DFT results

At the r2SCAN level, Eu2Ni2Hg (Cmmm) shows a mean atomic volume of 21.9 Å^3/atom.
According to r2SCAN+rVV10, AgNaTe (Pnma) has a crystallographic density Dx of 5.80 g/cm^3, a formation energy with respect to competing phases of -31 meV atom⁻¹ and an E_coh of 2.90 eV per atom.